First-principles data

When Cu5 Mo1 (R32) is calculated with EAM (force field), the highest zone-centre vibration of the computed cell is 247.2 cm⁻¹.